- A15 V3Ir (space group Pm-3n), Pt substituting for Ir, 12.5% Pt: GGA-PBEsol density of states within about 0.4 eV of the Fermi level 0.861 states/eV per atom
- ZnPt2Sc (space group I4/mmm, #139), neutral missing scandium atom, supercell size: 32 atoms, reference: pure elements: r²SCAN formation energy 3.6 eV
- ordered Si0.5Sn0.5 (space group Cm, #8), gallium dopant on a tin site (next to 4 Si), 6.25% Ga doping: GGA-PBEsol density of states within about 0.4 eV of the Fermi level 0.127 states/eV per atom
- Nb2TiSi6 (space group C222, #21): r²SCAN formation energy -0.5 eV per atom
- Co3AuSb12 (space group R-3), neutral Sb vacancy (next to 2 Co), 32-atom cell: GGA-PBEsol density of states within about 0.4 eV of the Fermi level 0.376 states/eV per atom
- Zn2MgSrGe2 (space group P-3m1, #164), neutral germanium self-interstitial, supercell size: 24 atoms, reference: pure elements: SOGGA (remark: doubtful) formation energy 1.9 eV
- ScTlGeBr6 (space group P312): GGA-PBEsol (remark: without LO-TO splitting) highest zone-center phonon 242 cm⁻¹
- MnCoO4 (space group Imma), (110) surface, 8.0 Å film: r²SCAN (remark: doubtful) ionization energy 6.5 eV
- Sn2TeS6 (space group P-31m, #162): rVV10 formation energy -0.3 eV per atom
- ordered GeS0.125Se0.875 (space group Cm, #8): mBJ calculated widest gap near the Fermi level 1.218 eV, calculated gap between filled and empty levels 1.218 eV
- In3SnBi (space group C2/m): HSE12s+SOC calculated band gap 0.0 eV
- Ni2WTiHf2Si6 (space group Cm, #8): PET-OMat-S (machine-learned potential) bulk modulus 142 GPa
- BaSrNiO4 (space group Cmcm): GGA-PBEsol mean distance from Sr to its 9 nearest neighbours 2.652 Å
- NbSe2IBr (space group P-1, #2), tellurium dopant on an iodine site, substitution level 1/6: HSE06+D3(BJ) substitution energy 1.7 eV
- ordered Cd0.2Zn0.8Te (space group Cm, #8): HSE06 formation energy -0.6 eV per atom
- Al6Zn2Sr (space group P4/mmm, #123): PBEsol+SOC density of states within about 0.4 eV of the Fermi level 0.416 states/eV per atom
- Ag4CuNiAl2Te8 (space group C2): GGA-PBEsol density 6.019 g/cm³, mean distance to the nearest neighbour 2.555 Å, lattice constant a 8.634 Å, lattice constant b 12.03 Å, lattice constant c 8.648 Å, β of the conventional cell 90.16 °
- fluorite-type Al2Pt (space group Fm-3m, #225), tin dopant on a platinum site, substitution level 1/16: HSE06 (remark: doubtful) substitution energy 2.9 eV
- AlTaSi (space group P3_212, #153), (0001) facet, 6.7 Å thick: WC work function 4.2 eV
- ordered Hf0.5Ti0.5S2 (space group P2_1/m, #11), neutral missing sulfur atom (next to 2 Hf and 1 Ti), 36-atom simulation cell: r²SCAN+rVV10 net spin moment of the cell 2 μB, largest spin moment on one atom 0.339 μB
- AuPd2InSn2 (space group P-3m1), (11-20) surface, 4.6 Å film: r²SCAN surface energy 0.7 J/m²
- In4Se3S2 (space group C2/m): r²SCAN+SOC (remark: doubtful: it includes the strain energy of another functional's geometry) formation energy -0.6 eV per atom
- SrRh2Sn2 (space group P4/nmm), (100) surface, 4.5 Å film: optPBE-vdW density of states within about 0.2 eV of the Fermi level 0.513 states/eV per atom
- SnWS4 (space group Pmmn, #59), two-dimensional crystal, layer count 4: vdW-DF3-opt1 density of states within about 0.2 eV of the Fermi level 0.332 states/eV per atom